DFT results

[PBE] SrCaHf2O6 (P4/mmm, no. 123) (remark: doubtful): directionally averaged hole effective mass (harmonic mean) = 1.287 mₑ
[r2SCAN+D3(BJ)] LiBiF4 (R-3m) (remark: doubtful): directionally averaged hole effective mass (harmonic mean) = 5.994 mₑ
[LDA] GaS, nanosheet, +3% biaxial strain in its plane (remark: doubtful): directionally averaged hole effective mass (harmonic mean) = 2.061 mₑ
[PBE] Pt4S4SeTe3 (R3m, no. 160): directionally averaged hole effective mass (harmonic mean) = 1.151 mₑ
[PBEsol] GaAl5N3P3 (Cm, no. 8), +1% biaxial strain in the (001) plane (remark: doubtful): directionally averaged hole effective mass (harmonic mean) = 0.423 mₑ
[r2SCAN] BaPbTi2O6 (Pmm2, no. 25), -3% biaxial strain in the (100) plane (remark: doubtful: it relaxed to a cell whose proportions differ from the given one's by over 8%): directionally averaged hole effective mass (harmonic mean) = 1.278 mₑ, strain-induced change in total energy = 17.14 meV per atom, direction-averaged in-plane stress σ_ip (positive for tension) = -7.509 GPa
[PBEsol] 10H-ZnS (P63mc), +1.5% biaxial strain in the (0001) plane, other dimensions held: directionally averaged hole effective mass (harmonic mean) = 0.359 mₑ [lab value: unstrained ZnS (phase not stated): hole mass 0.59 m_e]
[rSCAN] HfSi3O8 (P-4m2, no. 115) (remark: doubtful): directionally averaged hole effective mass (harmonic mean) = 1.760 mₑ
[PBE] In5GaP6 (P-4m2, no. 115): directionally averaged hole effective mass (harmonic mean) = 0.112 mₑ
[PBE+D3(BJ)] MgSn3O4 (Cm, no. 8): directionally averaged hole effective mass (harmonic mean) = 1.625 mₑ, G_Hill = 17.61 GPa, Hill Young's modulus E_H = 45.43 GPa, Poisson's ratio (Voigt–Reuss–Hill average) = 0.290
[PBE] CuAsF4 (R-3m) (remark: doubtful): directionally averaged hole effective mass (harmonic mean) = 5.371 mₑ
[PBE] Sr2AlTaO6 (P4/mmm, no. 123) (remark: doubtful): directionally averaged hole effective mass (harmonic mean) = 1.379 mₑ